First-principles data

At the DFT-r2SCAN level, an O atom (bonded to 3 Ga; 3.94 Å from the defect) at interstitial H (charge -1; as H on metal; nearest metals Ga at 1.6 Å, Ga at 2.9 Å, In at 3.4 Å, In at 3.4 Å and Ga at 3.5 Å) in amorphous In-Ga-O with In:Ga = 1:5 (remark: such values missed their lab check; a learned potential made the glass; usually not the lowest form at this charge) shows an oxygen-17 quadrupolar coupling C_Q of 5.53 MHz and a quadrupole asymmetry parameter η of 0.15.